Computed values

| Formula | Symmetry | Case | Functional | Remark | Result |
|---|---|---|---|---|---|
| Al2Sr3P4 | C2/c | La at the Sr position, site 4e at 0 0.1 0.25, in the growth that favours it most | r2SCAN with HSE06 band edges | - | formation energy with the Fermi level at midgap 0.15 eV |
| double perovskite OsCaBa2O6(110) surface | - | outermost layer 2 O, subsurface Ba2CaOsO2 | r²SCAN | - | m_loc of the uppermost Os sites 0.51 μB |
| 3R β-copper(I) thiocyanate | - | interstitial Cu | r2SCAN with HSE06 band edges | - | (2−/3−) level relative to the valence band maximum 3.18 eV; (2−/3−) level's depth below the conduction band minimum 0.24 eV |
| lanthanum disilicate | C2/m | As at the Si position | HSE06 | - | (1+/1−) level relative to the valence band maximum 3.61 eV; (1+/1−) level's depth below the conduction band minimum 2.61 eV; (1−/3−) level relative to the valence band maximum 5.45 eV; (1−/3−) level's depth below the conduction band minimum 0.77 eV |
| NbCaF7(010) surface | P21/m | outermost layer F, subsurface F and CaNbF3 | r²SCAN | - | surface formation energy 0.24 J/m^2 |
| CuAu-type In0.5Ga0.5As | - | vacancy on the Ga sublattice complexed with Si at the In position, an ordered alloy | HSE06 | Si_In–v_Ga(0) may not be converged; Si_In–v_Ga can rearrange into a lower defect; v_Ga can rearrange into a lower defect | pair binding energy (p-type limit, E_F = E_v, > 0 is attractive) 0.41 eV; pair binding energy (neutral pair from neutral constituents, > 0 is attractive) 1.04 eV |
| diamond-cubic germanium | Fd-3m | O at an interstitial site complexed with H at an interstitial site | HSE06 | at or just beyond a band edge in HSE06 | (1+/1−) level relative to the valence band maximum 0.79 eV; (1+/1−) level's depth below the conduction band minimum -0.04 eV |
| LSO (LSO) | - | (001) surface, outermost layer Lu, subsurface O | r²SCAN | - | outward relaxation of surface Lu atoms relative to the slab center -0.43 Å |
| ordered Mg0.5Cd0.5Se | P-4m2 | Al at the Mg position, in the growth that favours it most | r2SCAN+rVV10 with HSE06 band edges | - | formation energy with the Fermi level at midgap -0.48 eV |
| K2PbO2 | P-1 | (010) surface, ending in Pb over K, from the bulk band edges | HSE06 | - | conduction band minimum below the vacuum level 1.22 eV |
| BaGeSiS4(10-1) surface | P21/m | outermost layer S, subsurface Ba | r2SCAN+rVV10 | - | surface formation energy 0.28 J/m^2 |
| AlInCu2Se4 | I-42m | antisite Cu on the In sublattice | r2SCAN with HSE06 band edges | - | unpaired-spin count for q = 0 2; unpaired-spin count for q = -2 0.00 |